r2SCAN+U run on Li4Al3Cr3Sb2O16 (Cm) finished: lowest Γ-point optical vibrational wavenumber = 126 1/cm
DFT (r2SCAN) run on Mo5As4 (I4/m) finished: modulus of elasticity in shear = 90 GPa, Young's modulus = 229 GPa
DFT (r2SCAN) run on ordered Sb2Se1.5S1.5 (Pmc2_1) finished: calculated Kane energy EP of the lowest direct interband transition = 0.02 eV
DFT (r2SCAN) run on Er3GaS6 (Cmc2_1) finished: high-frequency dielectric constant ε∞ = 6.08
r2SCAN+rVV10 run on Hg2ZnS3 (Imm2) finished: net magnetic moment μ = 0.00 Bohr magnetons per atom
PBEsol, harmonic run on Sr2AuGe3 (Fmmm) finished: minimum PBEsol ω_opt at Γ (< 0 if imaginary) = -49 1/cm, PBEsol wavenumber of the highest mode at q = 0 with no LO-TO correction = 256 1/cm, PBEsol-calculated frequency of the lowest-lying cell-doubling phonon (negative for an unstable mode) = -48 1/cm, largest imaginary phonon frequency from PBEsol (shown as negative, 0 if none) = -49 1/cm, maximum phonon frequency (PBEsol) = 262 1/cm
DFT (r2SCAN) run on Ca3Rh4Ge4 (Immm) finished: net magnetic moment μ = 0.00 Bohr magnetons per atom
r2SCAN+rVV10 run on Tl5Hg2Te5(111) slab (C2/m) finished: surface energy σ = 0.34 J m⁻²
QSGW run on CsNbSBr4 (C2) finished: calculated Eg = 4.47 eV
DFT (r2SCAN) run on filled skutterudite SrFe4Sb12(110) slab finished: surface energy σ = 0.77 J m⁻²
r2SCAN+rVV10 run on Sr7Bi3O2 (I4/mmm) finished: net magnetic moment μ = 0.00 Bohr magnetons per atom
r2SCAN+rVV10 run on Tm2RuSn2 (C2/m) (remark: 4f moments left out) finished: net magnetic moment μ = 0.00 Bohr magnetons per atom
DFT (r2SCAN) run on pyrite-type PbO2 (Pa-3) finished: formation enthalpy = -0.93 eV per atom; vs experiment: PbO2 (tetragonal, P42/mnm): formation enthalpy = -277 kJ/mol
DFT (r2SCAN) run on BaHg (Pm-3m) finished: mean atomic volume = 36.1 Å³/atom
DFT (r2SCAN) run on V3Zn2 (I4/mmm) finished: formation enthalpy = -0.09 eV per atom
DFT (r2SCAN) run on KSbO3-type La3Ir3O11 finished: principal plasma energy ratio ħω_p,mid/ħω_p,max = 1, α_sol (flat surface) = 78 %, daylight transmittance at a film thickness of 10 nm = 84 %, quasi-static Q_LSPR (−ε1/ε2) at 633 nm = 0.00, reflectivity R(λ = 633 nm) = 12 %, reflectance difference between polarizations at 633 nm = 0 points